Calculated properties

WC predicts that cubic Cu3LiSe4Ti (P-43m) has a CBM effective mass of 1.34 m_0.

HISS gives tetragonal MgPb2Se5Zn2 (I-4m2) a CBM effective mass of 1.34 m_0.

GGA-PBEsol predicts that monoclinic Ag2CuGd3O6 (C2/m) has a CBM effective mass of 0.60 m_0.

r²SCAN predicts that trigonal CaF6LiY (P3) has a CBM effective mass of 1.01 m_0.

r²SCAN gives rhombohedral O6Rb2SnTe (R3) a CBM effective mass of 0.45 m_0.

GGA-PBEsol predicts that tetragonal Al2Se2Te (I41md) (remark: doubtful) has a CBM effective mass of 0.38 m_0.

GGA-PBEsol predicts that monoclinic Ca2O4Si (P21/m) has a CBM effective mass of 0.45 m_0.

HSE gives tetragonal Ge2SiSnTe8 (P-4) (remark: doubtful: it relaxed to a cell whose proportions differ from the given one's by over 8%) a CBM effective mass of 0.57 m_0.

vdW-DF3-opt1 gives tetragonal Cd4SeTe4Zn (I-4m2) a CBM effective mass of 0.04 m_0.

GGA-PBEsol gives FrAgCu2Se2 (C2/m) (remark: doubtful) a CBM effective mass of 0.37 m_0.

HISS predicts that tetragonal AgAlMg2O4 (I-42m) has a CBM effective mass of 0.39 m_0.

r²SCAN+D3(BJ) predicts that monoclinic Al2Ga2InP3Sb2 (Cm) has a CBM effective mass of 0.40 m_0.